Computed values

GGA-PBE gives WReB4 [P-6m2] a density of 12.20 g/cc, an energy relative to competing phases of 0 meV/atom, an energy of cohesion of 7.26 eV per atom and a DOS at EF of 0.27 per eV per atom.

r²SCAN gives GdAlSi [P-6m2] a shear modulus of 64 GPa and a Young's modulus of 154 GPa.